| Compound | Symmetry | Method | Remark | Formation energy [eV atom⁻¹] |
|---|---|---|---|---|
| B2NSb | P3m1 | r2SCAN | - | 0.8 |
| orthorhombic PbCoSO | #63 | PBE | - | -0.5 |
| hexagonal TaNbS4 | #187 | rVV10 | - | -1.2 |
| Rb2KNbO8 | I-42m | r2SCAN | - | -1.6 |
| trigonal Ge7Si | #156 | PBE | - | 0.0 |
| Sn3GeO4 | Cm | PBEsol | doubtful: it includes the strain energy of another functional's geometry | -1.2 |
| trigonal Pb6S5Se | #164 | PET-OMAD-S (machine-learned potential) | - | -0.5 |
| monoclinic Be2Gd2O5 | #15 | PBE+U | - | -3.5 |